First-principles data

- hexagonal B2Nb: LDA (remark: without LO-TO splitting) highest Γ-point phonon frequency 832 cm⁻¹
- SiSTe (R-3m): rev-vdW-DF2 average DOS within approximately ±0.2 eV of the Fermi level 0.345 states/eV per atom
- trigonal BaGe2YZn2 (P-3m1): rSCAN (remark: doubtful: it includes the strain energy of another functional's geometry) ΔEf -0.65 eV per atom
- fergusonite LuNbO4 (C2/c), under biaxial strain of +2% in the (001) plane: PBEsol calculated Eg^dir 3.693 eV
- tetragonal BrO4Y3 (P4/mmm): PBEsol lowest q = 0 optical phonon frequency ν_opt (minus sign if imaginary) -40.57 cm⁻¹, direction-averaged optical dielectric constant 4.425, mean long-wavelength refractive index 2.103, birefringence n∥ − n⊥ relative to the optic axis -0.199
- Si4Ge3Sn (Cm): r2SCAN lowest q = 0 optical phonon frequency ν_opt (minus sign if imaginary) 38.78 cm⁻¹
- orthorhombic CoFe (Amm2): HISS (remark: doubtful: it relaxed to a cell whose proportions differ from the given one's by over 8%) net spin moment 2.51 μB/atom [lab value: CoFe (Pm-3m): saturation moment per atom = 2.5 μB (0 K)]
- tetragonal IrRuSc2 (P4/mmm): OFR2 average DOS within approximately ±0.2 eV of the Fermi level 0.421 states/eV per atom, average Fermi velocity 6.395 10⁵ m/s